Calculated properties

Q: What does BEEF-vdW on rev-vdW-DF2 geometries give for an ordered monolayer of the thiol C12H10S (R-SH → RS* + H*, R = biphenyl-4-yl, H* on a surface anion) on clean Cu2O(111) (coverage 4.84 molecules nm⁻², 3 per surface cell) (remark: this kind of calculation missed its lab check; such changes were mostly too negative; a non-stoichiometric surface may be more stable; the molecules pull a cation off the surface, and may etch it)?
A: The change in work function after coating, taken as the vacuum-level step with band bending neglected is -1.30 eV.

Task: estimate the rev-vdW-DF2 result for an ordered monolayer of the phosphonic acid C12H24F3O3P (R-PO(OH)2 → RPO3H* + ½ H2, R = 12,12,12-trifluorododecyl) on pristine (110) facet of Mo (coverage 4.77 molecules nm⁻², 1 per surface cell) (remark: this kind of calculation missed its lab check; such changes were mostly too negative).
Answer: coating-induced work function change -1.21 eV

Q: What does BEEF-vdW on rev-vdW-DF2 geometries give for an ordered monolayer of the aminosilane C22H49NSi (O-H* + R-SiMe2(NMe2) → O-SiMe2R* + HNMe2, R = octadecyl) on 4H-SiC(0001), with one OH on each top Si atom (coverage 2.44 molecules nm⁻², 1 per surface cell) (remark: this kind of calculation missed its lab check; on the hexagonally stacked one of this polytype's two terraces; such changes were mostly too negative)?
A: The change in work function after coating, taken as the vacuum-level step with band bending neglected is -0.17 eV.

Q: What does optB88-vdW on rev-vdW-DF2 geometries give for an ordered monolayer of the sulfonic acid C6H6O3S (R-SO3H → RSO3* + H*, R = phenyl, H* on a surface anion) on clean monoclinic HfO2(-111) (coverage 4.58 molecules nm⁻², 2 per surface cell) (remark: this kind of calculation missed its lab check; such changes were mostly too negative)?
A: The change in work function after coating, taken as the vacuum-level step with band bending neglected is -1.64 eV.

Q: What does BEEF-vdW on rev-vdW-DF2 geometries give for an ordered monolayer of the thiol C6H5F9S (R-SH → RS* + ½ H2, R = 1H,1H,2H,2H-perfluorohexyl) on pristine (111) facet of Ag (coverage 3.47 molecules nm⁻², 1 per surface cell) (remark: this kind of calculation missed its lab check; without the metal adatoms that real thiolates bind; such changes were mostly too negative)?
A: The coating-induced work function change is 1.18 eV.

Q: What does rev-vdW-DF2 give for an ordered monolayer of the thiol C10H5F17S (R-SH → RS* + ½ H2, R = 1H,1H,2H,2H-perfluorodecyl) on pristine (111) facet of Cu (coverage 3.04 molecules nm⁻², 1 per surface cell) (remark: this kind of calculation missed its lab check; without the metal adatoms that real thiolates bind; such changes were mostly too negative)?
A: The coating-induced work function change is 0.07 eV.

Task: estimate the r²SCAN+rVV10 on rev-vdW-DF2 geometries result for an ordered monolayer of the amine C6H7N (R-NH2 → RNH2*, R = phenyl) on bare TiN(100) (4.48 molecules per nm², 2 per cell) (remark: this kind of calculation missed its lab check; such changes were mostly too negative).
Answer: coating-induced work function change -0.91 eV

Task: estimate the BEEF-vdW on rev-vdW-DF2 geometries result for an ordered monolayer of the carboxylic acid C19H38O2 (R-COOH → RCOO* + ½ H2, R = octadecyl) on bare Ta(110) (4.35 molecules per nm², 1 per cell) (remark: this kind of calculation missed its lab check; such changes were mostly too negative; a carboxylate has bent over, and binds through its carbon too).
Answer: coating-induced work function change -1.51 eV

Task: estimate the optB88-vdW on rev-vdW-DF2 geometries result for an ordered monolayer of the carboxylic acid C3H6O2 (R-COOH → RCOO* + ½ H2, R = ethyl) on bare Ru(0001) (5.29 molecules per nm², 1 per cell) (remark: this kind of calculation missed its lab check; such changes were mostly too negative; noisy by about 0.05 eV).
Answer: coating-induced work function change -1.76 eV

Q: What does r²SCAN+rVV10 on rev-vdW-DF2 geometries give for an ordered monolayer of the thiol C8H18S (R-SH → RS* + H*, R = octyl, H* on a surface anion) on bare AlN(10-10) (3.24 molecules per nm², 1 per cell) (remark: this kind of calculation missed its lab check; such changes were mostly too negative)?
A: The change in work function after coating, taken as the vacuum-level step with band bending neglected is -0.87 eV.

Task: estimate the r²SCAN+rVV10 on rev-vdW-DF2 geometries result for an ordered monolayer of the amine C8H19N (R-NH2 → RNH2*, R = octyl) on Al2O3(0001) (α phase, clean surface) (coverage 3.41 molecules nm⁻², 2 per surface cell) (remark: this kind of calculation missed its lab check; such changes were mostly too negative).
Answer: change in work function after coating, taken as the vacuum-level step with band bending neglected -2.41 eV

Q: What does r²SCAN+rVV10 on rev-vdW-DF2 geometries give for an ordered monolayer of the thiol C11H24S (R-SH → RS* + ½ H2, R = undecyl) on pristine (111) facet of Pt (coverage 4.28 molecules nm⁻², 2 per surface cell) (remark: this kind of calculation missed its lab check; such changes were mostly too negative)?
A: The coating-induced work function change is -2.26 eV.

Task: estimate the r²SCAN+rVV10 on rev-vdW-DF2 geometries result for an ordered monolayer of the thiol C12H26S (R-SH → RS* + ½ H2, R = dodecyl) on pristine (110) facet of W (coverage 3.54 molecules nm⁻², 1 per surface cell) (remark: this kind of calculation missed its lab check; such changes were mostly too negative).
Answer: coating-induced work function change -1.88 eV

Q: What does optB88-vdW on rev-vdW-DF2 geometries give for an ordered monolayer of the amine C12H27N (R-NH2 → RNH2*, R = dodecyl) on bare anatase TiO2(101) (3.45 molecules per nm², 2 per cell) (remark: this kind of calculation missed its lab check; such changes were mostly too negative)?
A: The change in work function after coating, taken as the vacuum-level step with band bending neglected is -2.27 eV.

Task: estimate the rev-vdW-DF2 result for an ordered monolayer of the sulfonic acid C4H10O3S (R-SO3H → RSO3* + ½ H2, R = butyl) on bare Co(0001) (3.81 molecules per nm², 1 per cell) (remark: this kind of calculation missed its lab check; such changes were mostly too negative).
Answer: coating-induced work function change -0.54 eV

Q: What does BEEF-vdW on rev-vdW-DF2 geometries give for an ordered monolayer of the carboxylic acid C19H38O2 (R-COOH → RCOO* + ½ H2, R = octadecyl) on pristine (111) facet of Ir (coverage 5.24 molecules nm⁻², 1 per surface cell) (remark: this kind of calculation missed its lab check; such changes were mostly too negative)?
A: The coating-induced work function change is -2.22 eV.

Task: estimate the BEEF-vdW on rev-vdW-DF2 geometries result for an ordered monolayer of the thiol C4H10S (R-SH → RS* + ½ H2, R = butyl) on pristine (111) facet of Rh (coverage 4.6 molecules nm⁻², 2 per surface cell) (remark: this kind of calculation missed its lab check; such changes were mostly too negative).
Answer: coating-induced work function change -1.54 eV

Task: estimate the r²SCAN+rVV10 on rev-vdW-DF2 geometries result for an ordered monolayer of the alkyne C12H5F17 (Si-H* + R-C≡CH → Si-CH=CHR*, R = 1H,1H,2H,2H-perfluorodecyl) on Si(111):H (1 H per topmost Si) (coverage 2.61 molecules nm⁻², 1 per surface cell) (remark: this kind of calculation missed its lab check; such changes were mostly too negative).
Answer: change in work function after coating, taken as the vacuum-level step with band bending neglected 0.64 eV

Q: What does r²SCAN+rVV10 on rev-vdW-DF2 geometries give for an ordered monolayer of the sulfonic acid C8H18O3S (R-SO3H → RSO3* + H*, R = octyl, H* on a surface anion) on clean monoclinic WO3(001) (coverage 3.69 molecules nm⁻², 2 per surface cell) (remark: this kind of calculation missed its lab check; such changes were mostly too negative)?
A: The change in work function after coating, taken as the vacuum-level step with band bending neglected is -0.30 eV.

Task: estimate the rev-vdW-DF2 result for an ordered monolayer of the aminosilane C15H35NSi (O-H* + R-SiMe2(NMe2) → O-SiMe2R* + HNMe2, R = undecyl) on SiO2(101) (α-cristobalite, 4.9 single Si-OH/nm²) (coverage 2.45 molecules nm⁻², 2 per surface cell) (remark: this kind of calculation missed its lab check; such changes were mostly too negative).
Answer: change in work function after coating, taken as the vacuum-level step with band bending neglected -0.74 eV

Task: estimate the BEEF-vdW on rev-vdW-DF2 geometries result for an ordered monolayer of the thiol C18H38S (R-SH → RS* + ½ H2, R = octadecyl) on pristine (111) facet of Au (coverage 5.49 molecules nm⁻², 2 per surface cell) (remark: this kind of calculation missed its lab check; without the metal adatoms that real thiolates bind; such changes were mostly too negative; without the herringbone reconstruction).
Answer: coating-induced work function change -1.40 eV